Simulation summary

Compound, Symmetry, Case, Theory, Remark, Result
tetragonal Rb2K2OI2, I4/mmm, tellurium substitutional on iodine, r2SCAN+rVV10 with HSE06 band edges, further charges may be stable, emission width at 300 K (electron capture at charge 0) 0.39 eV
orthorhombic Zr2WO4(PO4)2, -, zirconium antisite on the tungsten site, r2SCAN with HSE06 band edges, -, emission width at 300 K (electron capture at charge -1) 0.78 eV